Simulation summary

Calculations on the gas-phase dissociative electron attachment e⁻ + Ru(Me-amd)2(CO)2 → Ru(Me-amd)(CO)2⁻ + Me-amd (Me-amd: N,N'-dimethylacetamidinato) with PBE0-D3(BJ)//ωB97X-D3(BJ) (remark: not checked against measurements) yield a thermodynamic threshold (T = 0 K) of 1.40 eV.
Calculations on the dissociative (e,2e) ionization of gas-phase IrF(CO) to CO⁺ and neutral IrF with B2GP-PLYP-D3(BJ)//ωB97X-D3(BJ) (remark: not checked against measurements; includes a large, rough spin-orbit shift) yield a thermodynamic threshold (T = 0 K) of 16.98 eV.
Calculations on the reaction GeBrI2(g) + e⁻ → GeI2⁻(g) + Br(g) with r2SCAN-D4//ωB97X-D3(BJ) (remark: not checked against measurements) yield a thermodynamic threshold (T = 0 K) of -0.07 eV.
With r2SCAN-D4//ωB97X-D3(BJ), we obtain for the gas-phase ion-pair formation e⁻ + MoCl2(NMe2) → MoCl2⁻ + NMe2⁺ + e⁻ (remark: not checked against measurements; a ground state's spin is unsure; the ion is taken intact, though it has a lower isomer) a thermodynamic threshold (T = 0 K) of 9.56 eV.
With ωB97M-V//ωB97X-D3(BJ), we obtain for the gas-phase dissociative ionization e⁻ + OsMe → Os⁺ + CH3 + 2 e⁻ (remark: not checked against measurements) a thermodynamic threshold (T = 0 K) of 10.96 eV.
With B2GP-PLYP-D3(BJ)//ωB97X-D3(BJ), we obtain for the gas-phase dissociative electron attachment e⁻ + HfOF2 → HfOF + F⁻ (remark: not checked against measurements) a thermodynamic threshold (T = 0 K) of 2.92 eV.
With ωB97M-V//ωB97X-D3(BJ), we obtain for the gas-phase ion-pair formation e⁻ + CrO2H(OiPr) → CrO2H⁻ + OiPr⁺ (rearranged) + e⁻ (remark: not checked against measurements; the double hybrid and the other functionals disagree) a thermodynamic threshold (T = 0 K) of 5.88 eV.
With r2SCAN-D4//ωB97X-D3(BJ), we obtain for the reaction MoSCl(g) + e⁻ → MoS⁺(g) + Cl(g) + 2e⁻ (remark: not checked against measurements) a thermodynamic threshold (T = 0 K) of 11.93 eV.
With CCSD(T)//ωB97X-D3(BJ), we obtain for the gas-phase dissociative ionization e⁻ + TiF3(NH3) → TiF3⁺ + NH3 + 2 e⁻ (remark: not checked against measurements) a thermodynamic threshold (T = 0 K) of 10.46 eV.
With r2SCAN-D4//ωB97X-D3(BJ), we obtain for the gas-phase dissociative ionization e⁻ + AlMe2(NEt2) → AlMe2⁺ + NEt2 + 2 e⁻ (remark: not checked against measurements) a thermodynamic threshold (T = 0 K) of 9.98 eV.
With r2SCAN-D4//ωB97X-D3(BJ), we obtain for the gas-phase dissociative ionization e⁻ + CoF2Cl → CoF2⁺ + Cl + 2 e⁻ (remark: not checked against measurements) a thermodynamic threshold (T = 0 K) of 13.25 eV.
With r2SCAN-D4//ωB97X-D3(BJ), we obtain for the gas-phase dissociative ionization e⁻ + GeCpCl3 → GeCl3⁺ + Cp + 2 e⁻ (remark: not checked against measurements) a thermodynamic threshold (T = 0 K) of 10.91 eV.
Calculations on the gas-phase dissociative ionization e⁻ + Rh(CO)(PMe3) → Rh(PMe3) + CO⁺ + 2 e⁻ with B2GP-PLYP-D3(BJ)//ωB97X-D3(BJ) (remark: not checked against measurements) yield a thermodynamic threshold (T = 0 K) of 15.93 eV.
Calculations on Sr(O2CH)(g) + e⁻ → Sr(g) + O2CH⁻(g) with r2SCAN-D4//ωB97X-D3(BJ) (remark: not checked against measurements) yield a thermodynamic threshold (T = 0 K) of 1.59 eV.
Calculations on the gas-phase dissociative electron attachment e⁻ + Me-amd → CH3NCNCH3 + CH3⁻ (parent molecule: the neutral radical of the N,N'-dimethylacetamidinato ligand) with B2GP-PLYP-D3(BJ)//ωB97X-D3(BJ) (remark: not checked against measurements) yield a thermodynamic threshold (T = 0 K) of 0.93 eV.
With r2SCAN-D4//ωB97X-D3(BJ), we obtain for the gas-phase dissociative electron attachment e⁻ + GeMe2Br → GeMe2 + Br⁻ (remark: not checked against measurements; a structure keeps a stray imaginary mode) a thermodynamic threshold (T = 0 K) of -0.51 eV.
With B2GP-PLYP-D3(BJ)//ωB97X-D3(BJ), we obtain for the gas-phase dissociative electron attachment e⁻ + ZnEt → Zn + C2H5⁻ (remark: not checked against measurements) a thermodynamic threshold (T = 0 K) of 0.76 eV.
Calculations on the electron-induced breakup of a free Bi(NH2) molecule into atomic bismuth, the NH2⁺ cation and 2 outgoing electrons with r2SCAN-D4//ωB97X-D3(BJ) (remark: not checked against measurements) yield a thermodynamic threshold (T = 0 K) of 13.04 eV.
With r2SCAN-D4//ωB97X-D3(BJ), we obtain for the reaction SnH2Br(g) + e⁻ → SnH2⁻(g) + Br(g) (remark: not checked against measurements) a thermodynamic threshold (T = 0 K) of 1.21 eV.
Calculations on the gas-phase ion-pair formation e⁻ + AlMe(dmae) → AlMe⁺ + dmae⁻ + e⁻ (dmae: 2-dimethylaminoethoxo) with r2SCAN-D4//ωB97X-D3(BJ) (remark: not checked against measurements) yield a thermodynamic threshold (T = 0 K) of 10.06 eV.
With PBE0-D3(BJ)//ωB97X-D3(BJ), we obtain for the gas-phase dissociative ionization e⁻ + Se(NH2)(NEtMe) → Se(NEtMe)⁺ + NH2 + 2 e⁻ (remark: not checked against measurements) a thermodynamic threshold (T = 0 K) of 9.77 eV.
Calculations on the gas-phase dissociative electron attachment e⁻ + AsH2Et → AsHEt + H⁻ with r2SCAN-D4//ωB97X-D3(BJ) (remark: not checked against measurements) yield a thermodynamic threshold (T = 0 K) of 2.35 eV.
With ωB97M-V//ωB97X-D3(BJ), we obtain for the dissociative (e,2e) ionization of gas-phase Ti(NH2)3 to NH2⁺ and neutral Ti(NH2)2 (remark: not checked against measurements) a thermodynamic threshold (T = 0 K) of 15.18 eV.
Calculations on the reaction ClNO2(g) + e⁻ → NO2⁺(g) + Cl(g) + 2e⁻ with CCSD(T)//ωB97X-D3(BJ) (remark: not checked against measurements) yield a thermodynamic threshold (T = 0 K) of 10.94 eV.